According to DFT (PBE), Cd3HgSe3S (Pm) has a ΔE_f of -0.53 eV/atom.